Calculated properties

Task: estimate the DFT (PBEsol) result for Mg3Y3Au2Cu [P-62m] (+1.2% biaxial strain in the (11-20) plane).
Answer: volume 22 Å³ per atom

Q: What does DFT (PBEsol) give for CoPd2Cu4 [R3m]?
A: The volume is 12 Å³ per atom.